Computed values

Q: What does GGA-PBEsol give for PdPtGe (space group #38) (sheared by +5.4% between the [010] and [001] axes)?
A: The density of states within about 0.2 eV of the Fermi energy is 0.229 states/eV per atom, the elastic strain energy is 4.972 meV/atom and the shear stress τ is 2.067 GPa.

Q: What does GGA-PBE give for Li2TaNbO6 (space group #148) (ε_biax = -1% in the (0001) plane)?
A: The calculated VBM–CBM gap is 2.83 eV.

Task: estimate the GGA-PBE result for Sn2SSe (space group #25) (uniaxial [010] strain of -0.5%).
Answer: frequency of the lowest Γ-point optical mode (negative values denote imaginary frequencies) -55.45 cm^-1

Q: What does GGA-PBEsol give for CsKGe2Cl6 (space group P4/mmm)?
A: The harmonic mean of the directional hole effective masses is 0.055 m0.

Q: What does GGA-PBE give for CuInO2 (space group #99)?
A: The unit-cell parameter a is 3.996 Å, the density ρ is 6.646 g/cm³ and the mean nearest-neighbour distance is 2.073 Å.

Q: What does CHGNet 0.3.0 (machine-learned potential) give for NbMoC2 (space group #25) (ε_biax = +0.5% in the (001) plane)?
A: The cell volume per atom is 11.2 Å^3/atom.

Task: estimate the GGA-PBE result for LaYTi2O6 (space group #164).
Answer: enthalpy of formation -3.14 eV atom⁻¹

Task: estimate the PBEsol0 result for orthorhombic perovskite NaMgF3 (ε_biax = +2.25% in the (001) plane).
Answer: calculated VBM–CBM gap 9.80 eV

Q: What does GFN1-xTB (tight binding) give for AlGaP2 (space group #156)?
A: The C44 is 30.40 GPa.

Q: What does GGA-PBEsol give for LaRh2InBi (space group #107)?
A: The density ρ is 9.893 g/cm³, the mean nearest-neighbour distance is 2.772 Å, the unit-cell parameter a is 4.442 Å, the c-axis lattice parameter is 11.38 Å and the mean distance d_avg of the 16 nearest atoms from the La site is 3.535 Å.

Q: What does PW91 give for GeSi2C2Sn (space group #156) (remark: doubtful: it includes the strain energy of another functional's geometry)?
A: The enthalpy of formation is 0.42 eV atom⁻¹.

Task: estimate the GGA-PBE result for TaMoCo6 (space group #187).
Answer: density of states within about 0.2 eV of the Fermi energy 1.030 states/eV per atom

Task: estimate the GFN1-xTB (tight binding) result for Ti6CN5 (space group P2/m).
Answer: cell volume per atom 9.3 Å^3/atom

Task: estimate the GGA-PBEsol result for CaTiO3 (space group #221) (fixed CaZrO3 cell).
Answer: electron band mass 0.64 m0

Task: estimate the EAM (force field) result for B2 CoAl (space group #221) (ε_biax = +0.5% in the (110) plane).
Answer: cell volume per atom 11.0 Å^3/atom

Q: What does r2SCAN+SOC give for Ti3W3Al2C4 (space group #164)?
A: The calculated VBM–CBM gap is 0.00 eV.

Q: What does PET-MAD-S 1.6+D3(BJ) (machine-learned potential) give for In4GaPSb4 (space group #8) (ε_biax = -1% in the (010) plane)?
A: The cell volume per atom is 30.8 Å^3/atom.

Q: What does Stillinger-Weber (force field) give for Cd2Zn3S3Se2 (space group #160) (ε_biax = +1.6% in the (0001) plane)?
A: The elastic strain energy is 5.088 meV/atom and the direction-averaged in-plane stress σip (positive for tension) is 2.198 GPa.

Q: What does AM05 give for CrNb2CN2 (space group #71) (ε_biax = +3.6% in the (001) plane)?
A: The magnetic moment is 0.34 μB/atom.

Q: What does GW (G₀W₀@PBE) give for BeSc2P2S (space group #187)?
A: The calculated VBM–CBM gap is 1.34 eV.

Task: estimate the PBE+D3(BJ) result for Bi6TeSe5 (space group #156) (ε_biax = -1.5% in the (0001) plane).
Answer: cell volume per atom 29.5 Å^3/atom

Q: What does r2SCANh give for In2TeSe (space group #160)?
A: The calculated VBM–CBM gap is 0.77 eV.

Task: estimate the vdW-DF-C09 result for Pb5STe4 (space group #139).
Answer: cell volume per atom 32.5 Å^3/atom

Task: estimate the PBE+U result for Gd2Pt7SiP3 (space group #119).
Answer: largest atomic spin magnetic moment 6.890 μ_B

Task: estimate the LDA result for GeSiN2O (space group #8).
Answer: calculated Eg (direct) 3.187 eV

Task: estimate the LAK result for CaZnGeBi2 (space group P-6m2).
Answer: density of states within about 0.2 eV of the Fermi energy 0.394 states/eV per atom

Task: estimate the AM05 result for HfSnSi2O8 (space group #6) (ε_biax = +2% in the (001) plane).
Answer: calculated VBM–CBM gap 2.09 eV

Task: estimate the PET-MAD-S 1.6 (machine-learned potential) result for hcp Ag (space group #194) (initial structure: hcp).
Answer: energy relative to the P63/mmc phase 4.80 meV/atom

Task: estimate the GGA-PBE result for PbCdS2 (space group #156).
Answer: unit-cell parameter a 4.259 Å, c-axis lattice parameter 7.820 Å, density ρ 5.188 g/cm³, mean nearest-neighbour distance 2.641 Å, shortest bond length from Pb to its first coordination sphere 2.787 Å and longest center-to-vertex distance in the Pb coordination polyhedron 3.119 Å

Task: estimate the GGA-PBE result for Ge3Si3N8 (space group #5) ((010)-plane biaxial strain: +2%, cell clamped out of plane).
Answer: mean nearest-neighbour distance 1.794 Å, shortest bond length from Si to its first coordination sphere 1.759 Å and longest center-to-vertex distance in the Si coordination polyhedron 1.795 Å

Task: estimate the LDA result for a freestanding sheet of ZrPtS4 (uniaxial strain εyy = -1%, y in-plane and ⊥ shortest lattice vector).
Answer: calculated VBM–CBM gap 0.58 eV

Task: estimate the PET-OMat-S+D3(BJ) (machine-learned potential) result for S (space group #152) (ε_biax = +0.8% in the (11-20) plane).
Answer: frequency of the lowest Γ-point optical mode (negative values denote imaginary frequencies) 131.2 cm^-1